Simulation summary

Cu segregant at the N-terminated Mo(110)/TiN(111) coincidence interface (one solute atom per 0.98 nm², matched at 14:13 surface cells, rotated by 0.8°, TiN strained by 0.2% and -2.7%) was studied in r2SCAN meta-GGA (remark: not checked against measurements; an idealized interface, with no sites tried inside the TiN), where its solute segregation energy to the lowest-energy site from a substitutional site in bulk Mo (negative if bound) equals -0.37 eV.
Within r2SCAN meta-GGA, Al impurity at the Σ9 (221)[1-10] symmetric tilt grain boundary in body-centered cubic Mo (one solute atom per 0.89 nm²) (remark: this method missed its lab check) is found to have a solute segregation energy to the lowest-energy site from a substitutional site in bulk Mo (negative if bound) of -0.60 eV.
Within GGA-PBEsol, Re at the Mo(110)/β-Si3N4(0001) coincidence interface (one solute atom per 1.05 nm², matched at 15:2 surface cells, rotated by 19.5°, Si3N4 strained by 3.6% and 1.5%) (remark: not checked against measurements; an idealized interface, with no sites tried inside the Si3N4) is found to have a solute segregation energy to the lowest-energy site from a substitutional site in bulk Mo (negative if bound) of -0.43 eV.
Within RPBE, S at the Mo(110)/Si-terminated 3C-SiC(111) coincidence interface (one solute atom per 0.84 nm², matched at 6:5 surface cells, rotated by 19.5°, SiC strained by 2.3% and 0.2%) (remark: not checked against measurements; an idealized interface, with no sites tried inside the SiC) is found to have a solute segregation energy to the lowest-energy site from a substitutional site in bulk Mo (negative if bound) of -1.78 eV.
Within GGA-PBEsol, Co segregant at the Ta-terminated Mo(110)/WC-type TaN(0001) coincidence interface (one solute atom per 1.05 nm², matched at 15:14 surface cells, rotated by 0.4°, TaN strained by 1.4% and -0.7%) (remark: not checked against measurements; an idealized interface, with no sites tried inside the TaN) is found to have a solute segregation energy to the lowest-energy site from a substitutional site in bulk Mo (negative if bound) of -0.40 eV.
Cl impurity at the coincidence interface of (110)-oriented Mo and (0001)-oriented Ru (substituting on the most open Mo site, one solute atom per 1.05 nm², matched at 15:16 surface cells, rotated by 24.7°, Ru strained by 3% and 0.9%) was studied in r2SCAN meta-GGA (remark: not checked against measurements; an idealized interface, with no sites tried inside the Ru), where its segregation energy relative to a substitutional site in bulk Mo (negative = favorable segregation) equals -1.21 eV.
Within r2SCAN meta-GGA, Ti at the coincidence interface of Mo(110) with O-terminated α-quartz SiO2(0001) (one solute atom per 1.19 nm², matched at 17:6 surface cells, rotated by 4.7°, SiO2 strained by -0.9% and -4.3%) (remark: not checked against measurements; an idealized interface, with no sites tried inside the SiO2; the partner has distorted) is found to have a solute segregation energy to the lowest-energy site from a substitutional site in bulk Mo (negative if bound) of -0.95 eV.